Simulation summary

formula; space group; case; theory; remark; result
La3NS3; Pnma; -; r²SCAN + SOC; -; "undoped Seebeck coefficient (a, 900 K) -718 μV/K; undoped Seebeck coefficient (b, 900 K) -702 μV/K; undoped Seebeck coefficient (c, 900 K) -878 μV/K"
hexagonal PrAuGe; P63mc, no. 186; free carriers (electrons); r²SCAN + SOC; The undoped crystal's own electrons and holes change the coefficient by 10 μV/K or more up to 10²¹ per cm³ at 300 K, up to 10²¹ at 600 K and up to 10²¹ at 900 K, and the second set's often at heavier doping and lower temperature too. Those values hang on the overlap, and on giving electrons and holes the same relaxation time. r2SCAN can close a real gap. In the DFT code and without spin-orbit coupling, HSE06 gives these bands no gap; "Seebeck coefficient at 300 K (doping 1e+18 per cm³) -7 μV/K; Seebeck coefficient at 300 K (doping 1e+19 per cm³) -7 μV/K; Seebeck coefficient at 300 K (doping 1e+20 per cm³) -7 μV/K; Seebeck coefficient at 300 K (doping 1e+21 per cm³) -10 μV/K"
wurtzite ZnS; P63mc; -; r2SCAN; -; "mean linear thermal expansion (1000 K) 8.3 ppm/K; mean linear thermal expansion (1300 K) 8.4 ppm/K"
tetragonal La2Pd2In; P4/mbm, no. 127; -; r2SCAN; -; phonon-limited resistivity at 300 K 58 μΩ cm